Computed values

W3Zr2Si4 (C2/m) / DFT-PBE / density of states within about 0.4 eV of the Fermi level 0.528 states/eV per atom
InGaAlP3 (Imm2), (010) surface plane, slab thickness = 4.0 Å / DFT-r2SCAN (remark: doubtful: it includes the strain energy of another functional's geometry) / surface energy 0.69 J/m²
Li2InGa2As (P3m1), Ge_Ga defect (next to 1 As, 3 In and 3 Li), 1-in-12 replacement / revPBE / density of states within about 0.4 eV of the Fermi level 0.273 states/eV per atom
Ga2NAs (R3m), Te_As defect, x_Te = 25% / DFT-PBEsol / density of states within about 0.4 eV of the Fermi level 0.169 states/eV per atom
CsKSe (F-43m) / WC (remark: doubtful) / hole mass (harmonic mean over directions) 2.098 m_e
ordered In0.4Ga0.2Al0.4As (Cm), (010) surface plane, slab thickness = 6.2 Å / MACE-MPA-0+D3(BJ) (machine-learned potential) / surface energy 0.76 J/m²
ordered ZnGeAs0.5P1.5 (C2) / DFT-PBE / density 4.347 g/cm³ / mean distance to the nearest neighbour 2.379 Å / lattice constant a 12.28 Å / lattice constant b 5.549 Å / lattice constant c 5.571 Å / β of the conventional cell 116.7 °
C, As_C defect in a sheet, 1-in-32 replacement / DFT (LDA) (remark: doubtful: the moment doesn't fit the electron count, so bands are partly filled on this k-mesh) / net spin moment of the cell 0.523 μB / largest spin moment on one atom 0.036 μB
Ga3Se2S (Cm), two-dimensional structure, 1-layer slab / DFT (LDA) (remark: doubtful) / hole mass (harmonic mean over directions) 2.195 m_e
TiO2(B), (100) surface plane, slab thickness = 17.5 Å / Buckingham (force field) / surface energy 1.21 J/m² [observed: TiO2 (rutile, P42/mnm): mean surface energy 2.2 J/m² (surface enthalpy)]
NiZnAs2Te2 (Pmn21), (110) surface, 8.2 Å film / DFT-PBE (remark: doubtful: it includes the strain energy of another functional's geometry) / surface energy 0.30 J/m²
GaSe, sheet / r²SCAN+D4 / ionization potential 6.12 eV